Calculated properties

freestanding GaN thin film with (0001) orientation and 7 cation layers derived from the wurtzite structure (P63mc), 2×2 cell, 3 OH⁻ on the positive face and 3 H⁺ on the negative face, 1 In substituting Ga per 35 Å² cell, dopants in the outermost cation layer of the positive face
functional: one-shot HSE06 on r2SCAN+rVV10 orbitals and geometries
remark: not checked against measurements; sensitive to the arrangement of H; the k-mesh can miss a band edge
surface ionization energy at the positive end of the polarization: 5.56 eV
ionization potential of the negatively polarized surface: 4.48 eV
electron affinity of the positive polar surface: 2.71 eV
EA (negative polar face): 1.64 eV
calculated bandgap (counting any surface states): 2.8 eV